Calculated properties

crystal & case & method & remark & activation energy for molecular desorption from the Arrhenius equation at 250 °C [eV] & log10[k_des,mol (s⁻¹)] at 150 °C & log10[k_des,mol (s⁻¹)] at 250 °C & log10[k_des,mol (s⁻¹)] at 350 °C \\
\hline
amorphous SiO2 film surface with an areal OH density of 4.1/nm² & isopropoxodimethylaluminium adsorbed on a full inhibitor layer of bis(dimethylamino)dimethylsilane (bound by SiMe2(NMe2)2 + H* → SiC4H12N* + C2H7N; 2.1 per nm²), 1.45 nm² supercell & transition-state theory on rev-vdW-DF2//r²SCAN+rVV10 & not checked against measurements; one patch of a glass that a learned potential made; the slab has a lower form; with estimated vibrations & 1.14 & 6.9 & 9.6 & 11.3 \\